Computed values

BaCaAu2 intermetallic (P4/mmm, No. 123), (110) facet, t_film = 8.0 Å by r²SCAN+D4 => work function φ 2.54 eV
CeAl, (110) film, about 9 Å thick by PBEsol => work function φ 3.02 eV
WCuAl intermetallic (P3112, No. 151), (11-20) facet, t_film = 8.8 Å by optB88-vdW => work function φ 4.63 eV
YPdAl (Pnma), (001) surface, 3.8 Å film by HSE06 => work function φ 2.84 eV
TaCo intermetallic (Cmcm, No. 63), (010) facet, t_film = 12.4 Å by HSE06 => work function φ 3.81 eV
Mg4PdBi intermetallic (C2/c, No. 15), (001) facet, t_film = 7.9 Å by TM => work function φ 3.85 eV
Ti2ZnAl3 intermetallic (P63/mmc, No. 194), (10-10) facet, t_film = 13.3 Å by BEEF-vdW => work function φ 4.32 eV
lanthanum yttrium selenide La4YSe5 (I4/m, No. 87), (001) facet, t_film = 6.0 Å by LDA => work function φ 3.12 eV
LaAuZn2In intermetallic (I-4m2, No. 119), (100) facet, t_film = 8.7 Å by AM05 => work function φ 3.37 eV
Fe2Pt3 intermetallic (Fdd2, No. 43), (100) facet, t_film = 9.2 Å by HSE06 => work function φ 5.13 eV
hafnium selenide Hf2Se3 (C2/c, No. 15), (010) facet, t_film = 11.1 Å by HSE06 => work function φ 4.01 eV
CaMg2Zn9 intermetallic (C2/m, No. 12), (100) facet, t_film = 4.2 Å by r²SCAN+D4 => work function φ 4.06 eV